Co4Ni3Pt3Cu2 in I4/mmm
functional: PET-OMat-S (machine-learned potential)
transverse speed of sound in a polycrystal: 2.543 km/s
elastic Debye temperature: 366.5 K

Pd3CuGa2 in P4/mmm, No. 123
functional: DFT-LDA
volume: 13.4 Å³/atom

Pt3Se2 in R32, No. 155
functional: DFT (PBEsol)
resistivity times mean free path, ρλ (in the basal plane): 24.27 10⁻¹⁶ Ω m²
resistivity times mean free path, ρλ (along c): 18.12 10⁻¹⁶ Ω m²
Poisson's ratio (Hill average): 0.404
longitudinal speed of sound in a polycrystal: 3.636 km/s
transverse speed of sound in a polycrystal: 1.459 km/s
elastic Debye temperature: 186.1 K

Mg2CdO3 in P-3m1
functional: DFT (PBEsol)
volume: 10.6 Å³/atom